Computed values

chalcopyrite magnesium silicon arsenide was studied in LDA, where its atomic volume equals 22.9 A^3/atom.
Within PET-OMAD-S+D3(BJ) (machine-learned potential), ordered WS1.25Se0.75 (Pm, no. 6) (+1% biaxial strain in the (001) plane) is found to have an atomic volume of 17.7 A^3/atom.